DFT results

1. orthorhombic Au6ZnIn (space group Fmmm, #69): DFT-r2SCAN partial DOS of Au 5d states at E_F per eV and Au atom 0.094, partial DOS of Zn 3d states at E_F per eV and Zn atom 0.007, partial DOS of In 5s states at E_F per eV and In atom 0.17, partial DOS of In 5p states at E_F per eV and In atom 0.41
2. Pd8SnAs2 (space group C2/m): DFT-r2SCAN 400–700 nm absorption cross section per volume of a sphere in water in the small-particle limit 20 μm²/μm³, 700–1350 nm absorption cross section per volume of a sphere in water in the small-particle limit 5.3 μm²/μm³
3. Ba2In4Ga3Bi (space group P-4m2): DFT-r2SCAN minimum indium–gallium bond distance d_min 2.69 Å, minimum indium–bismuth bond distance d_min 2.97 Å, minimum barium–indium bond distance d_min 3.73 Å
4. orthorhombic Ti3MoRh (space group Cmcm, #63): DFT-r2SCAN bulk elastic modulus 140 GPa